Simulation summary

Chevrel-phase Mo₆AgS₈; MS2 (remark: doubtful); density of states N(E) averaged over approximately E_F ± 0.4 eV 0.515 states/eV per atom
LiFe₆Ge₃Si (R3m); PBEsol; density of states N(E) averaged over approximately E_F ± 0.4 eV 0.759 states/eV per atom; spin polarization around the Fermi energy -38.49 %; maximum site-projected spin moment 1.879 μ_B
Sb₃O₇F (Cmmm), under biaxial strain of -1% in the (010) plane; PBE; density of states N(E) averaged over approximately E_F ± 0.4 eV 0.056 states/eV per atom; elastic strain energy 3.900 meV per atom; mean biaxial stress (tension positive) -4.661 GPa
LaFe₄Sb₁₂ (Im3̄); PBE (remark: doubtful); density of states N(E) averaged over approximately E_F ± 0.4 eV 0.369 states/eV per atom; spin polarization around the Fermi energy -43.52 %
K₃W₄N₁₂ (Im3̄m), at 8 GPa; LDA; density of states N(E) averaged over approximately E_F ± 0.4 eV 0.690 states/eV per atom
Co₃Pd (Imm2), FM ordering; PBEsol; density of states N(E) averaged over approximately E_F ± 0.4 eV 0.958 states/eV per atom; spin polarization around the Fermi energy -66.81 %; maximum site-projected spin moment 1.796 μ_B
Zr₂Ti₂Hf₃Si₅ (C2); r2SCAN; density of states N(E) averaged over approximately E_F ± 0.4 eV 0.618 states/eV per atom
CdZnSn₂Sb₄ (Ama2); LDA; density of states N(E) averaged over approximately E_F ± 0.4 eV 0.205 states/eV per atom
GeSi₃C₃Sn (P3m1), under biaxial strain of -1% in the (0001) plane; GFN1-xTB (tight binding); density of states N(E) averaged over approximately E_F ± 0.4 eV 0.111 states/eV per atom; elastic strain energy 3.010 meV per atom; mean biaxial stress (tension positive) -3.348 GPa
ZrMo₃Si₈ (C222); PBE; density of states N(E) averaged over approximately E_F ± 0.4 eV 0.402 states/eV per atom
Ca₂Hg₂CTe (P6̄); PBEsol; density of states N(E) averaged over approximately E_F ± 0.4 eV 0.329 states/eV per atom
pyrite-type OsSe₂, under biaxial strain of -2.4% in the (001) plane; PBEsol; density of states N(E) averaged over approximately E_F ± 0.4 eV 0.079 states/eV per atom; mean biaxial stress (tension positive) -11.47 GPa
ZrMo₂N₃ (P6₃22), under biaxial strain of +2.4% in the (112̄0) plane; r2SCAN; density of states N(E) averaged over approximately E_F ± 0.4 eV 0.381 states/eV per atom
RhCo₁₁ (Pmm2), at 15 GPa; PBEsol; density of states N(E) averaged over approximately E_F ± 0.4 eV 1.107 states/eV per atom; spin polarization around the Fermi energy -18.23 %; maximum site-projected spin moment 1.593 μ_B
AlIn (Fd3̄m); r²SCAN+rVV10; density of states N(E) averaged over approximately E_F ± 0.4 eV 0.433 states/eV per atom
HfTaC₂ (Cm), under biaxial strain of -1% in the (001) plane; r2SCAN; density of states N(E) averaged over approximately E_F ± 0.4 eV 0.238 states/eV per atom; elastic strain energy 5.225 meV per atom; mean biaxial stress (tension positive) -7.142 GPa